Calculated properties

| compound | space group | functional | remark | ΔE_mix vs. Immm Au5SnAs2 and Immm Pd5SnAs2 [meV atom⁻¹] |
|---|---|---|---|---|
| PdAu4SnAs2 | Immm | rev-vdW-DF2 | doubtful: it includes the strain energy of another functional's geometry | -6.917 |
| Pd4AuSnAs2 | Immm | rev-vdW-DF2 | doubtful: it includes the strain energy of another functional's geometry | 0.169 |
| Pd3Au2SnAs2 | Cm | LDA | doubtful: it includes the strain energy of another functional's geometry | -8.346 |